Formula	Case	Functional	Remark	Electron affinity (from the bulk band edge, mean of both faces) [eV]
unsupported (110) slab of rutile SnO₂ (space group P42/mnm) containing 8 cation layers	clean surface	r2SCAN+rVV10	not checked against measurements; the k-mesh can miss a band edge	6.50